Computed values

According to HSE06 hybrid DFT, the F_O defect (next to 1 Fe and 3 Ti) in ferropseudobrookite (FeTi2O5) (1/30 substitution) (remark: doubtful) has a calculated widest gap near the Fermi level of 1.230 eV, a calculated gap between filled and empty levels of 0.641 eV, a net spin moment of the cell of 23 μB and a largest spin moment on one atom of 3.677 μB.

At the HSE06 hybrid DFT level, the V_F[0] defect in trigonal K2PdF6 [P-3m1] (periodic cell with 27 atoms) shows a calculated widest gap near the Fermi level of 3.316 eV, a calculated gap between filled and empty levels of 3.316 eV, a net spin moment of the cell of 1 μB and a largest spin moment on one atom of 0.580 μB.

According to HSE06 hybrid DFT, In3Ga2Al3P8 [Pm] has a calculated widest gap near the Fermi level of 2.010 eV and a calculated gap between filled and empty levels of 2.010 eV.

At the GGA-PBEsol level, the Cd_Sn[0] defect in rhombohedral Cd3Sn3WO12 [R3] (periodic cell with 38 atoms) shows a calculated widest gap near the Fermi level of 1.400 eV and a calculated gap between filled and empty levels of 0.000 eV.

According to PBE0, Sb4Te3 [R-3m] (remark: doubtful) has a calculated widest gap near the Fermi level of 0.288 eV and a calculated gap between filled and empty levels of 0.288 eV.

At the GGA-PBEsol level, the P_S defect (5-fold site) in orthorhombic SrYCuS3 [Cmcm] (1/18 substitution) shows a calculated widest gap near the Fermi level of 0.962 eV and a calculated gap between filled and empty levels of 0.000 eV.

At the r²SCAN+D3(BJ)-ATM level, the Cu_i[0] defect in monoclinic SrZn2F6 [C2/m] (periodic cell with 36 atoms) shows a calculated widest gap near the Fermi level of 1.864 eV and a calculated gap between filled and empty levels of 0.000 eV.

According to TASK, Pb3SnSe4 [P-1] has a calculated widest gap near the Fermi level of 0.992 eV and a calculated gap between filled and empty levels of 0.992 eV.

At the HSE06 hybrid DFT level, the Al_Ga[0] defect (site 1 of 2) in monoclinic InGa3Al4As8 [C2] (periodic cell with 32 atoms) shows a calculated widest gap near the Fermi level of 1.686 eV and a calculated gap between filled and empty levels of 1.686 eV.

According to r2SCAN meta-GGA, the P_N defect (site 3 of 6) in monoclinic ScAlN2 [Pm] (1/12 substitution) has a calculated widest gap near the Fermi level of 0.656 eV and a calculated gap between filled and empty levels of 0.656 eV.

At the r2SCAN meta-GGA level, a neutral Al-on-Ga antisite (site 6 of 7) in Ga7AlN6P2 [Cm] (32-atom cell) shows a calculated widest gap near the Fermi level of 0.245 eV and a calculated gap between filled and empty levels of 0.245 eV.

According to TM, trigonal RbMgSbBr6 [P312] has a calculated widest gap near the Fermi level of 3.133 eV and a calculated gap between filled and empty levels of 3.133 eV.